Simulation summary

Q: What does r2SCAN give for Mn_Rh in Au1 Ba6 Pd2 Rh1 (R3) (1 in 4)?
A: The substitution energy is 1.65 eV.

Q: What does r2SCAN give for Pb_Mg in Ba2 Mg1 Sr1 (P4/mmm) (1 in 8)?
A: The substitution energy is -1.63 eV.

Task: estimate the LDA result for Sb substituting for As in AsP3 (R3) (1 in 18) (remark: doubtful: it includes the strain energy of another functional's geometry).
Answer: substitution energy 0.21 eV

Task: estimate the MACE-MPA-0+D3(BJ) (machine-learned potential) result for Pb_Sc (site 2 of 3) in N6 Sc5 Y1 (P4/mmm) (1 in 20).
Answer: substitution energy 6.43 eV

Task: estimate the TM result for Cl_F (site 1 of 4) in Au2 F8 Mg1 (P2_1/c) (1 in 32) (remark: doubtful: it includes the strain energy of another functional's geometry).
Answer: substitution energy 1.65 eV

Task: estimate the HSE06 result for Sr_Ca in calcium metagermanate perovskite (Pnma) (1 in 8).
Answer: substitution energy 0.46 eV

Q: What does PBEsol give for Cu_Ni in Au1 Ni1 Ta1 Ti1 (P4mm) (1 in 8)?
A: The substitution energy is 0.56 eV.

Task: estimate the PBEsol result for S_Se in ordered Cd0.5Zn0.5Se (I-42d) (1 in 16).
Answer: substitution energy -0.19 eV